r2SCAN run on MnCoRuSn in Pmmm finished: ν (Hill average) = 0.272, polycrystalline longitudinal sound velocity = 5.381 km/s, transverse elastic wave velocity in the polycrystal = 3.011 km/s, Debye characteristic temperature from elastic data = 409.9 K
r²SCAN+rVV10 run on NbZrTa2N4 in No. 25 finished: E_form = -1.5 eV per atom
PBEsol run on HfTi4ZrN6 in No. 123 finished: incompressibility = 279 GPa
BEEF-vdW run on TaRu5Si4 in P4/mmm (remark: doubtful) finished: density of electronic states g(E) within roughly 0.2 eV on either side of the Fermi level = 0.356 states/eV per atom
rVV10 run on TiSn2S3Se3 in P3m1, on the lattice of ZrSn2S3Se3 finished: softest optical mode frequency at q = 0 (negative if unstable) = -52.61 cm-1
HISS+SOC run on HfTiRh6 in P4/mmm finished: volume = 14 Å³ per atom
HSE06 run on ScRh2Ni in P4/mmm finished: calculated VBM–CBM gap = 0.0 eV
v2-sregTM run on Y2C3N6 in No. 12 finished: electron effective mass m* = 0.79 m₀
PBEsol run on EuTi2Ir2 in No. 139, in the unit cell of CaTi2Ir2 finished: mean NN distance = 2.664 Å, average Eu-site bond length (16 nearest neighbors) = 3.328 Å
vdW-DF3-opt2 run on VSi in P213 finished: calculated VBM–CBM gap = 0.0 eV
HSE06 run on SrCo2Ge2 in I4/mmm, on the lattice of SrRu2Ge2 finished: magnetic moment = 0.8 μ_B/atom
r2SCAN run on RaPbSeO6 in No. 149 (remark: doubtful) finished: directionally averaged hole effective mass (harmonic mean) = 6.369 m₀
r2SCAN run on zinc-blende magnesium selenide, -1.5% equibiaxial strain in (001) finished: static dielectric constant = 7
HISS run on SnSi6C in Pm, -1.5% biaxial strain in the (100) plane finished: calculated VBM–CBM gap = 0.0 eV
HSE06 run on BaMn2Bi2O in No. 123 finished: magnetic moment = 0.0 μ_B/atom
r²SCAN+D3(BJ) run on V3Mo2 in No. 139 finished: volume = 14 Å³ per atom
PBEsol run on KMgPCl6 in P312, +3.6% biaxial strain in the (10-10) plane, other dimensions held finished: static dielectric constant = 24
PBEsol run on MoCu2Ni in No. 123 finished: E_form = 0.4 eV per atom
HSE06 run on Pb4CdSTe4 in R3m, +1.2% shear strain between [11-20] and [1-100] finished: calculated min. direct gap = 1.096 eV, energy difference ΔE with respect to the unstrained lattice = 0.159 meV per atom, stress in shear = 0.151 GPa
HSE06 run on Eu3Bi2 in No. 164 finished: volume = 39 Å³ per atom
r2SCAN run on Rb2Po in I4/mmm finished: mean high-frequency relative permittivity = 3.493, long-wavelength index of refraction (isotropic average) = 1.869
PBEsol run on Ba3CuN2O in No. 123 finished: softest optical mode frequency at q = 0 (negative if unstable) = 61.69 cm-1
PBEsol run on Ba3Se2Te in No. 164 finished: incompressibility = 37 GPa
PBEsol run on ZrNbW2C2 in No. 6 finished: volume = 14 Å³ per atom